compound; space group; case; functional; remark; result
YPb2; Cmcm; -; DFT (PBEsol); without LO-TO splitting; top optical phonon 153 cm⁻¹
double perovskite Sr2AlTaO6; Fm-3m; -; HSE06 hybrid DFT; -; calculated band gap 5.21 eV
Sn2O3; C2/m; (001) in-plane biaxial strain of +2%; r2SCAN+D3(BJ); without LO-TO splitting; top optical phonon 682 cm⁻¹
ordered Hf0.5Zr0.5O2; I-4m2; 7.5 GPa; r2SCAN meta-GGA; doubtful: two programs disagree under PBEsol; longest distance from Hf to its first shell of neighbours 2.094 Å